Relaxed structures from a DFT study of randomly placed W atoms on Ti sites in TiSi2 (Fddd); 2.9 per 100 lattice sites, or 9% of the Ti sites

They can include metastable forms, forms that only their symmetry keeps from distorting, and reference structures, such as a clean host or a free molecule. Many lattices were held, and may come from another functional. Learned potentials proposed many of the starting structures, and made any amorphous part.

A periodic cell (140 Si, 64 Ti and 6 W atoms), relaxed in PBEsol with the lattice free:
210
Lattice="-4.7488 -12.2424 4.2458 4.7518 4.0818 12.7437 -11.8718 8.1615 4.2456" pbc="T T T"
Si -1.184 -3.383 2.137
W -3.565 -2.037 2.126
Si -1.178 -0.7 2.116
Si -3.556 0.706 2.114
Si -4.749 -10.899 4.231
Ti -4.737 -8.162 4.236
Si -4.752 -5.414 4.246
Ti -7.121 -4.069 4.247
Si -4.754 -2.819 4.246
Si -7.138 -1.302 4.244
Si -2.367 -1.3 4.244
Ti -4.752 0.004 4.244
Ti -0.005 -0.008 4.236
Si -7.121 1.348 4.245
Si -2.375 1.337 4.241
Si -9.496 2.743 4.247
Si -4.742 2.759 4.246
Ti -7.124 4.093 4.243
Si -9.497 5.423 4.247
Si -2.377 -6.817 4.251
Ti -2.391 -4.076 4.252
Ti -5.929 -10.206 6.356
Si -8.301 -8.855 6.367
Si -3.559 -8.87 6.374
Si -10.678 -7.464 6.366
Si -5.933 -7.466 6.362
Ti -8.31 -6.111 6.368
Ti -3.56 -6.123 6.377
Si -10.686 -4.788 6.364
Si -5.934 -4.794 6.371
Si -1.18 -4.784 6.37
Si -8.309 -3.381 6.367
Si -3.557 -3.371 6.378
W -10.682 -2.046 6.38
W -5.945 -2.035 6.365
Ti -1.199 -2.037 6.37
Si -13.071 -0.699 6.374
Si -8.309 -0.696 6.371
Si -3.566 -0.701 6.361
Si -10.692 0.708 6.372
Si -5.939 0.715 6.376
Si -1.183 0.715 6.365
Ti -13.063 2.037 6.377
Ti -8.317 2.036 6.376
Ti -3.569 2.034 6.37
Ti 1.196 2.049 6.37
Si -10.688 3.378 6.372
Si -5.937 3.391 6.367
Si -1.19 3.367 6.372
Si -8.314 4.788 6.375
Si -3.557 4.784 6.372
Ti -10.687 6.121 6.371
Ti -5.938 6.125 6.368
Si -8.297 7.425 6.373
Si -4.745 -9.502 8.487
Ti -7.114 -8.161 8.49
Ti -2.359 -8.162 8.498
Si -9.489 -6.83 8.494
Si -4.741 -6.836 8.493
Si -11.853 -5.415 8.49
Si -7.117 -5.422 8.502
Si -2.392 -5.386 8.5
W -14.232 -4.073 8.485
Ti -9.5 -4.072 8.483
Ti -4.751 -4.087 8.497
Ti -0.002 -4.09 8.496
Si -11.873 -2.776 8.507
Si -7.135 -2.787 8.493
Si -2.374 -2.749 8.494
Si -14.236 -1.337 8.495
Si -9.473 -1.298 8.495
Si -4.743 -1.308 8.492
Si 0 -1.337 8.488
Ti -11.866 -0.007 8.5
Ti -7.131 -0.011 8.493
Ti -2.384 -0.012 8.483
Si -9.51 1.337 8.507
Si -4.758 1.335 8.503
Si -0.002 1.338 8.492
Si -2.373 2.738 8.496
Si 2.387 2.742 8.505
Si -11.878 2.751 8.497
Si -7.124 2.752 8.498
Ti -9.508 4.077 8.492
Ti -4.75 4.077 8.494
Ti 0.012 4.081 8.489
Si -11.883 5.416 8.501
Si -7.123 5.412 8.495
Si -2.372 5.415 8.491
Si -9.508 6.827 8.494
Si -3.566 -7.462 10.607
Ti -5.922 -6.126 10.618
W -1.171 -6.126 10.611
Si -8.307 -4.798 10.614
Si -3.57 -4.788 10.629
Si -10.67 -3.377 10.616
Si -5.932 -3.377 10.617
Si -1.187 -3.379 10.618
Si -15.44 -3.34 10.609
Ti -3.567 -2.05 10.616
Ti -13.056 -2.036 10.618
Ti -8.32 -2.037 10.615
Ti 1.182 -2.049 10.613
Si -10.705 -0.736 10.626
Si -5.949 -0.702 10.613
Si -1.193 -0.699 10.61
Si -13.065 0.712 10.618
Si -3.563 0.705 10.615
Si 1.183 0.703 10.617
Si -8.302 0.751 10.626
Ti -10.687 2.048 10.625
Ti -5.946 2.038 10.629
Ti -1.184 2.035 10.623
Si -8.317 3.38 10.613
Si -3.559 3.378 10.619
Si 1.198 3.375 10.617
Si -10.686 4.797 10.616
Si -5.934 4.78 10.623
Si -1.181 4.789 10.614
Ti -8.313 6.122 10.617
Ti -3.558 6.126 10.616
Si -10.694 7.461 10.614
Si -5.937 7.454 10.619
Si -8.306 8.856 10.623
Si -2.38 -6.862 12.733
Si -9.499 -5.428 12.739
Si -4.745 -5.421 12.744
Si 0.017 -5.377 12.741
Ti -11.868 -4.068 12.739
Ti -7.125 -4.076 12.737
Ti -2.368 -4.085 12.74
Si -14.245 -2.757 12.738
Si -4.745 -2.752 12.744
Si -9.494 -2.743 12.748
Si -0.003 -2.748 12.741
Si -7.117 -1.34 12.731
Si -2.377 -1.335 12.735
W -9.508 0.004 12.747
Ti -4.757 0.001 12.738
Ti 0.002 -0.001 12.743
Si -11.865 1.309 12.73
Si -2.379 1.334 12.74
Si 2.387 1.297 12.746
Si -9.498 2.746 12.744
Si -4.74 2.75 12.743
Si -0.006 2.775 12.739
Ti -7.128 4.072 12.748
Ti -2.363 4.075 12.745
Ti 2.386 4.075 12.737
Si -9.497 5.425 12.739
Si -4.746 5.411 12.742
Si 0.011 5.416 12.733
Si -7.119 6.82 12.743
Si -2.368 6.818 12.744
Ti -9.496 8.16 12.74
Ti -4.746 8.154 12.743
Si -11.884 -1.337 12.753
Si -7.117 1.34 12.753
Si -7.124 9.483 12.754
Si -1.167 -7.451 14.855
Ti -3.545 -6.115 14.858
Si -5.931 -4.784 14.865
Si -1.187 -4.777 14.861
Si -8.311 -3.378 14.869
Si -3.564 -3.369 14.864
Si 1.189 -3.366 14.859
Ti -10.683 -2.032 14.873
Ti -5.943 -2.035 14.855
Ti -1.186 -2.031 14.859
Si -13.055 -0.701 14.872
Si -8.291 -0.743 14.86
Si -3.566 -0.711 14.86
Si 1.188 -0.706 14.867
Si -10.687 0.734 14.874
Si -5.943 0.709 14.866
Si -1.203 0.708 14.86
Ti -8.314 2.037 14.87
Ti -3.557 2.041 14.872
Si -10.666 3.383 14.864
Si -5.921 3.383 14.871
Si -1.184 3.379 14.868
Si -8.302 4.801 14.869
Si -3.558 4.8 14.864
Ti -5.929 6.129 14.867
Ti -1.173 6.12 14.868
Si -8.307 7.458 14.868
Si -3.554 7.456 14.864
Si -5.927 8.866 14.867
Ti -8.301 10.209 14.879
Si -2.371 -5.407 16.986
Ti -4.743 -4.083 16.989
Si -7.115 -2.76 16.983
Si -2.371 -2.74 16.983
Si -9.49 -1.347 16.991
Si -4.749 -1.339 16.976
Ti -11.86 -0.002 16.986
Ti -7.12 0.005 16.989
Si -9.491 1.34 16.988
Si -4.733 1.305 16.991
Si -7.127 2.787 16.994
Ti -9.492 4.081 16.989
Ti -4.741 4.08 17
Si -7.115 5.424 16.99
Si -9.498 6.821 16.983
Ti -7.122 8.169 16.999
Si -7.129 10.902 16.997
Ti -8.304 -2.032 19.112
Si -10.694 -0.745 19.117
Si -8.296 0.735 19.103
Ti -10.665 2.041 19.11

A periodic cell (140 Si, 64 Ti and 6 W atoms), relaxed in PBEsol with the lattice free:
210
Lattice="-11.8728 -4.0788 -0.005 2.3822 -12.2484 8.501 -2.3704 8.1617 12.7425" pbc="T T T"
Ti -10.681 -6.125 2.125
Si -8.316 -4.785 2.119
Si -10.689 -3.369 2.121
Si -5.93 -3.378 2.119
Si -1.168 -3.347 2.113
Ti -8.31 -2.042 2.119
Ti -3.553 -2.049 2.121
Si -5.935 -0.702 2.116
Si -1.187 -0.702 2.119
W -9.505 -8.167 4.248
Si -9.493 -5.409 4.248
Si 0.007 -5.428 4.247
Ti -11.871 -4.096 4.242
Ti -7.117 -4.089 4.248
W -2.356 -4.081 4.25
Si -9.491 -2.742 4.243
Si -4.757 -2.739 4.236
Si -0.002 -2.744 4.246
Si -11.865 -1.34 4.242
Si -7.124 -1.333 4.243
Si -2.379 -1.33 4.244
Ti -4.745 -0.008 4.245
Si -2.378 1.339 4.245
Ti -4.745 -8.158 4.253
Si -7.111 -6.826 4.265
Si -2.379 -6.839 4.256
Si -4.75 -5.415 4.261
Si -8.311 -11.546 6.369
Ti -10.689 -10.202 6.359
Ti -5.941 -10.201 6.364
Si -8.297 -8.901 6.367
Si -3.571 -8.869 6.379
Si 1.192 -8.876 6.369
Si -5.937 -7.459 6.384
Si -1.185 -7.459 6.377
Si -10.685 -7.385 6.371
Ti -8.317 -6.126 6.372
Ti -3.551 -6.114 6.376
Si -1.181 -4.862 6.377
Si -10.676 -4.784 6.367
Si -5.929 -4.78 6.377
Si -8.299 -3.376 6.369
Si -3.568 -3.344 6.364
Ti -10.685 -2.037 6.369
Ti -5.927 -2.043 6.364
Ti -1.177 -2.04 6.364
Si -8.301 -0.703 6.367
Si -3.556 -0.696 6.374
Si -10.673 0.744 6.364
Si -5.939 0.704 6.371
Si -1.184 0.709 6.362
Ti -3.557 2.043 6.375
Si -1.2 3.341 6.371
Si -9.493 -14.988 8.497
Si -7.123 -13.582 8.499
Si -2.368 -13.588 8.495
Ti -4.746 -12.253 8.495
Ti -9.504 -12.241 8.492
Ti 0.01 -12.243 8.5
Si -7.119 -10.918 8.494
Si -2.369 -10.91 8.501
Si -9.5 -9.504 8.483
Si -4.757 -9.503 8.499
Si 0 -9.511 8.499
Ti -7.133 -8.158 8.495
Ti -2.372 -8.162 8.501
Si -9.48 -6.821 8.503
Si -4.751 -6.837 8.502
Si 0.002 -6.837 8.499
Si -11.87 -5.418 8.493
Si -7.114 -5.408 8.498
Si -2.389 -5.422 8.506
Ti -9.497 -4.077 8.493
Ti -4.735 -4.083 8.494
W 0.003 -4.081 8.494
Si -11.867 -2.734 8.488
Si -7.112 -2.744 8.494
Si -2.37 -2.739 8.486
Si -9.482 -1.339 8.483
Si -4.746 -1.325 8.492
W -11.863 -0.005 8.49
Ti -7.128 0.003 8.505
Ti -2.357 0.002 8.497
Si -9.474 1.311 8.502
Si -4.752 1.329 8.495
Si -7.115 2.749 8.493
Si -2.382 2.735 8.503
Ti -4.738 4.078 8.499
Si -8.302 -12.944 10.613
Si -5.933 -11.542 10.623
Si -1.186 -11.542 10.619
Ti -8.316 -10.199 10.61
Ti -3.56 -10.206 10.621
Ti 1.192 -10.206 10.624
Si -10.671 -8.896 10.617
Si -5.934 -8.867 10.615
Si -1.186 -8.871 10.627
Si -8.308 -7.459 10.626
Si -3.559 -7.461 10.625
Si 1.184 -7.459 10.626
Ti -10.685 -6.116 10.614
Ti -5.935 -6.122 10.619
Ti -1.182 -6.121 10.616
Si -8.305 -4.779 10.618
Si -3.557 -4.79 10.625
Si -10.68 -3.376 10.62
Si -5.935 -3.376 10.617
Si -1.199 -3.345 10.622
Ti -8.311 -2.031 10.614
Ti -3.554 -2.041 10.612
Si -10.658 -0.735 10.613
Si -5.919 -0.709 10.617
Si -1.18 -0.708 10.625
Si -13.074 0.733 10.606
Si -8.298 0.704 10.633
Si -3.559 0.701 10.617
W -10.682 2.046 10.622
Ti -5.933 2.042 10.621
Ti -1.172 2.043 10.617
Si -8.293 3.382 10.614
Si -3.555 3.37 10.625
Si -5.928 4.79 10.616
Ti -3.544 6.114 10.614
Ti -7.119 -12.259 12.749
Si -9.498 -10.914 12.738
Si -4.745 -10.912 12.75
Si -7.117 -9.502 12.739
Si -2.37 -9.508 12.749
Ti -9.497 -8.162 12.74
Ti -4.744 -8.165 12.745
Si -7.116 -6.835 12.744
Si -2.369 -6.832 12.747
Si -9.489 -5.42 12.741
Si -4.746 -5.422 12.745
Si -0.006 -5.42 12.747
Ti -11.863 -4.081 12.741
Ti -7.109 -4.082 12.747
Ti -2.37 -4.083 12.748
Si -9.482 -2.756 12.738
Si -4.724 -2.779 12.742
Si 0.011 -2.747 12.745
Si -11.861 -1.338 12.742
Si -7.133 -1.307 12.741
Si -2.374 -1.337 12.741
Ti -4.748 -0.005 12.747
Si -11.88 1.299 12.745
Si -7.117 1.332 12.75
Si -2.37 1.326 12.74
Si -4.734 2.742 12.747
Ti -11.863 4.077 12.739
Ti -7.116 4.076 12.741
Ti -2.356 4.078 12.741
Si -9.495 5.416 12.74
Si -4.747 5.417 12.734
Si -2.37 6.833 12.746
Ti 0.008 -8.169 12.752
Ti -9.497 -0.003 12.75
Si -9.472 2.78 12.75
Ti -10.67 -10.206 14.866
Ti -5.936 -10.201 14.877
Si -8.294 -8.866 14.858
Si -3.55 -8.868 14.871
Si -10.678 -7.45 14.865
Si -5.922 -7.466 14.87
Si -1.179 -7.46 14.868
Ti -8.295 -6.117 14.862
Ti -3.552 -6.117 14.874
Si -10.679 -4.794 14.86
Si -5.922 -4.784 14.869
Si -1.175 -4.79 14.871
Si -8.31 -3.383 14.857
Si -3.542 -3.38 14.873
Ti -10.677 -2.039 14.863
W -5.931 -2.04 14.864
Ti -1.183 -2.038 14.864
Si -13.066 -0.745 14.859
Si -8.309 -0.702 14.874
Si -3.545 -0.702 14.86
Si -10.657 0.742 14.874
Si -5.928 0.704 14.868
Si -1.173 0.705 14.862
Ti -8.302 2.029 14.881
Ti -3.557 2.035 14.873
Si -5.943 3.351 14.869
Si -9.498 -9.469 16.995
Ti -7.117 -8.17 16.998
Si -9.484 -6.82 16.984
Si -4.732 -6.832 16.995
Si 0.006 -6.826 16.986
Si -11.864 -5.434 16.988
Si -7.109 -5.416 16.994
Si -2.364 -5.421 17.001
Ti -9.488 -4.08 16.981
Ti -4.74 -4.077 16.992
Ti 0.02 -4.094 16.998
Si -11.859 -2.755 16.984
Si -7.125 -2.783 16.992
Si -2.362 -2.748 16.993
Si -9.482 -1.345 16.982
Si -4.731 -1.313 16.992
Ti -2.37 0.005 16.987
Si -10.68 -8.867 19.125
Si -8.298 -7.462 19.12
Ti -10.671 -6.132 19.114
Ti -5.928 -6.135 19.114
Si -8.302 -4.782 19.109
Si -3.544 -4.795 19.119
Si -5.922 -3.383 19.117
Si -1.18 -3.381 19.118
Ti -3.556 -2.045 19.113

A periodic cell (140 Si, 64 Ti and 6 W atoms), relaxed in PBEsol with the lattice free:
210
Lattice="-11.8699 -0.0032 -4.2451 -2.3788 -12.2543 8.4947 -2.3738 8.168 12.7413" pbc="T T T"
Ti -10.689 -2.051 -2.125
Si -8.307 -0.719 -2.124
Si -10.681 0.7 -2.124
Si -11.858 -5.388 0
Ti -9.504 -4.091 -0.004
Si -11.875 -2.751 0.007
Si -7.122 -2.757 0
Si -9.496 -1.356 0.001
Si -4.75 -1.346 0.003
Ti -11.868 -0.002 0.006
Ti -7.129 0 -0.003
Ti -2.373 -0.001 -0.002
Si -9.5 1.325 0.006
Si -13.053 -7.462 2.126
Ti -10.685 -6.139 2.13
Si -13.07 -4.79 2.121
Si -8.314 -4.794 2.122
Si -10.687 -3.374 2.122
Si -5.941 -3.387 2.124
Ti -3.558 -2.053 2.127
Ti -13.064 -2.044 2.126
Ti -8.309 -2.048 2.127
Si -10.686 -0.713 2.13
Si -5.936 -0.703 2.123
Si -1.19 -0.691 2.125
Si -13.057 0.702 2.134
Si -8.313 0.703 2.13
Si -3.562 0.698 2.123
Ti -10.681 2.046 2.128
Ti -5.937 2.049 2.111
Si -13.052 3.376 2.129
W -9.501 -8.176 4.25
Si -11.886 -6.836 4.245
Si -9.498 -5.42 4.249
Ti -11.874 -4.096 4.242
Ti -2.372 -4.093 4.241
Si -11.873 -1.343 4.246
Si -2.379 -1.334 4.249
Ti -4.752 0.005 4.247
Si -7.123 1.335 4.243
Si -2.376 1.33 4.249
Si -4.747 2.745 4.246
Ti -11.864 4.079 4.242
Si -11.874 -9.512 4.25
Si -7.118 -6.828 4.258
Si -4.75 -5.411 4.252
Ti -7.128 -4.089 4.255
Si -9.501 -2.746 4.251
Si -4.757 -2.744 4.251
Si -7.129 -1.337 4.252
Ti -9.502 -0.007 4.255
Si -11.877 1.326 4.259
Si -9.504 2.743 4.252
Si -8.312 -11.554 6.37
Ti -10.689 -10.215 6.37
Ti -5.945 -10.206 6.367
Si -13.07 -8.915 6.374
Si -8.304 -8.914 6.369
Si -3.575 -8.881 6.378
Si -5.949 -7.459 6.374
Si -10.688 -7.394 6.368
Ti -13.059 -6.14 6.366
Ti -8.322 -6.142 6.376
Ti -3.569 -6.119 6.373
Si -10.687 -4.794 6.374
Si -5.934 -4.784 6.377
Si -13.062 -3.381 6.366
Si -8.315 -3.376 6.378
Si -3.566 -3.366 6.37
Ti -10.693 -2.055 6.376
Ti -5.938 -2.04 6.374
Si -13.06 -0.712 6.37
Si -8.315 -0.706 6.375
Si -3.562 -0.7 6.367
Si -10.691 0.699 6.381
Si -5.942 0.708 6.368
Ti -13.069 2.039 6.385
Ti -8.311 2.038 6.371
Ti -3.558 2.045 6.373
Si -10.686 3.375 6.37
Si -5.935 3.376 6.366
Si -13.048 4.79 6.367
Si -8.301 4.789 6.369
Si -7.123 -10.933 8.488
Si -2.377 -10.921 8.499
Si -14.258 -9.517 8.507
Si -9.503 -9.516 8.485
Si -4.76 -9.509 8.495
W -11.871 -8.178 8.49
Ti -7.131 -8.163 8.495
Ti -2.376 -8.162 8.497
Si -4.739 -6.867 8.494
Si -14.254 -6.827 8.49
Si -9.487 -6.833 8.499
Si -11.879 -5.423 8.49
Si -7.137 -5.383 8.497
Si -2.387 -5.417 8.489
Ti -14.26 -4.083 8.49
Ti -9.5 -4.097 8.504
Ti -4.755 -4.092 8.496
Si -7.131 -2.755 8.491
Si -2.375 -2.753 8.491
Si -11.872 -2.749 8.504
Si -14.242 -1.352 8.483
Si -9.504 -1.347 8.503
Si -4.738 -1.333 8.486
Ti -11.888 -0.007 8.507
Ti -7.125 -0.002 8.496
Ti -2.378 -0.005 8.497
Si -14.226 1.305 8.506
Si -9.504 1.332 8.495
Si -4.761 1.337 8.488
Si -11.867 2.745 8.494
Si -7.126 2.749 8.496
Si -2.369 2.753 8.496
Ti -14.25 4.072 8.497
Ti -9.498 4.082 8.494
Ti -4.747 4.095 8.488
Si -11.866 5.42 8.491
Si -7.122 5.423 8.488
Si -2.361 5.418 8.494
Si -14.242 6.833 8.493
Si -9.49 6.821 8.495
Ti -3.563 -10.203 10.624
Si -10.681 -8.915 10.62
Si -5.939 -8.869 10.617
Si -8.323 -7.468 10.613
Si -3.552 -7.467 10.619
Si -13.072 -7.431 10.617
Ti -10.686 -6.13 10.613
W -5.94 -6.125 10.619
Si -13.054 -4.79 10.619
Si -8.325 -4.785 10.627
Si -3.553 -4.79 10.608
Si -10.69 -3.37 10.618
Si -5.943 -3.378 10.61
Ti -13.078 -2.036 10.623
Ti -8.3 -2.049 10.63
Ti -3.58 -2.039 10.621
Si -10.678 -0.71 10.622
Si -5.951 -0.738 10.611
Si -13.05 0.701 10.633
Si -8.315 0.707 10.618
Si -3.55 0.748 10.611
Ti -10.691 2.034 10.626
Ti -5.929 2.027 10.626
Si -13.047 3.38 10.614
Si -8.311 3.377 10.617
Si -3.558 3.385 10.609
Si -10.679 4.79 10.62
Si -5.938 4.796 10.615
Ti -8.306 6.123 10.617
Ti -3.555 6.121 10.616
Si -5.933 7.46 10.615
Ti -9.495 -8.164 12.732
Ti -4.748 -8.159 12.737
Si -7.139 -6.873 12.742
Si -11.865 -6.84 12.738
Si -14.246 -5.424 12.742
Si -9.496 -5.427 12.744
Si -4.742 -5.39 12.738
Ti -11.865 -4.089 12.741
Ti -7.109 -4.081 12.744
Si -9.498 -2.757 12.74
Si -4.744 -2.784 12.749
Si -11.864 -1.348 12.743
Si -7.144 -1.31 12.748
Ti -14.259 0.001 12.739
W -4.752 -0.004 12.73
Si -7.136 1.338 12.734
Si -9.5 2.746 12.749
Si -4.76 2.776 12.742
Ti -7.113 4.069 12.742
Si -4.745 5.423 12.736
Si -14.243 -2.764 12.753
Ti -9.489 -0.012 12.752
Si -11.879 1.33 12.751
Si -5.928 -7.471 14.863
Ti -13.055 -6.126 14.862
Ti -8.301 -6.118 14.862
Ti -3.562 -6.123 14.859
Si -15.43 -4.792 14.871
Si -10.685 -4.8 14.867
Si -5.941 -4.789 14.872
Si -13.049 -3.381 14.864
Si -8.322 -3.383 14.861
Si -3.555 -3.384 14.872
Ti -15.428 -2.049 14.874
Ti -10.679 -2.038 14.866
W -5.934 -2.041 14.871
Si -13.069 -0.747 14.863
Si -8.323 -0.702 14.876
Si -3.551 -0.734 14.862
Si -10.672 0.741 14.87
Si -5.953 0.732 14.862
Ti -8.301 2.025 14.874
W -3.571 2.038 14.869
Si -5.946 3.383 14.872
Si -3.562 4.788 14.863
Si -7.121 -5.424 16.997
Ti -14.238 -4.082 16.991
Ti -9.494 -4.079 16.982
Ti -4.753 -4.075 16.987
Si -11.865 -2.755 16.985
Si -7.137 -2.789 16.995
Si -9.486 -1.343 16.988
Si -4.739 -1.302 17
Ti -7.117 -0.006 16.985
Si -4.766 1.297 16.997
Si -5.93 -3.379 19.115
